bismuth ruthenium oxide Bi12RuO20 in R3, rhombohedral, gap: HSE06, wavelength: 589, thickness: 500
functional: r2SCAN with independent particles and HSE06's gap, at long wavelengths
long-wave refractive index by independent particles: 2.36
long-wave birefringence by independent particles: 0.023

ScRhTe in F-43m
functional: r2SCAN+rVV10
bulk modulus: 125 GPa

Al4Si3O12 in Cmcm
functional: r2SCANh
volume: 9.1 Å³ per atom

Fe4ZnGa in C2/m, (001) surface, slab: large
functional: BEEF-vdW, on RPBE's structures
adsorption energy of H by BEEF-vdW: -0.34 eV
adsorption energy of N by BEEF-vdW: -0.61 eV
adsorption energy of H less that of N by BEEF-vdW: 0.27 eV

beryllium titanium nitride Be4TiN4 in C2/c, monoclinic
functional: r²SCAN
volume: 7.9 Å³ per atom

rubidium gadolinium scandium oxide Rb3GdSc2O6 in I-42d, tetragonal
functional: HSE
formation energy: -2.70 eV per atom

GdAg16Al7B8O32 in I-4, tetragonal
functional: r²SCAN
remark: the magnetic order is undecided
magnetic moment: 0.11 μB per atom

MnGe16MoSi6O48 in P1
functional: r²SCAN
shear modulus: 25 GPa
Young's modulus: 61 GPa

NiPt3Zn4 intermetallic in I4/mmm, tetragonal
functional: r²SCAN
bulk modulus: 190 GPa

lanthanum manganese titanium oxide LaMnTi2O6 in Pmn21, orthorhombic
functional: r²SCAN
formation energy: -3.13 eV per atom

zinc-blende indium antimonide in F-43m, cubic
functional: r2SCAN+rVV10
density: 5.67 g/cm³
cohesive energy: 2.92 eV/atom
experiment: density 5.77 g/cm³ (300 K), cohesive energy 2.78 eV per atom (enthalpy of atomisation)

calcium zinc oxide Ca3ZnO in Pm-3m, cubic
functional: GGA-PBEsol
magnetic moment: 0.00 μB per atom

ZnBeSiO4 in I-4, tetragonal, (100) face
functional: r²SCAN
surface energy: 1.49 J/m²

Ca6Y4CoNi15GaSi3 in P-1, triclinic, (100) face
functional: RPBE
adsorption energy of whole N2 in RPBE: -1.42 eV

manganese iridium telluride MnIrTe in F-43m, cubic
functional: r²SCAN
magnetic moment: 1.34 μB per atom

RhTlInPb in C2221
functional: r²SCAN
volume: 24.4 Å³ per atom